Q: What does PBEsol give for tetragonal ordered CdS0.5Se0.5 in #123 (remark: doubtful)?
A: The DOS near EF (about ±0.2 eV) is 0.099 states/eV per atom.